When the O atom (of those within 4 Å) whose 1s level changes most at interstitial H (charge -1) in low-density a-InGaZnO4 (ρ = 5.53 g/cm³) is calculated with LAK ΔSCF on r2SCAN geometries (remark: not checked against measurements; a learned potential made the glass; without the cell's charged background, about 0.2 eV higher per unit of positive charge; some sites include a lasting rearrangement of the glass; most sites probably have a lower form), the O 1s core-level shift (CLS) averaged over 31 sites and referenced to the mean O binding energy in the defect-free film is -0.42 eV, the Eb(O 1s, lowest of 31 sites) − Eb(O 1s, defect-free film mean) is -1.12 eV, the O 1s core-level binding energy shift relative to the O average in the defect-free film (maximum over 31 sites) is 0.17 eV, the ΔBE(O 1s) vs. the defect-free film's O mean, avg. of the 3 sites bonded to 1 Ga + 2 Zn is -0.40 eV, the ΔBE(O 1s) vs. the defect-free film's O mean, avg. of the 4 sites bonded to 2 In + 1 Ga is -0.47 eV and the avg. ΔBE(O 1s) (4 sites bonded to 2 In + 1 Ga + 1 Zn, vs. mean O BE of the defect-free film) is -0.05 eV.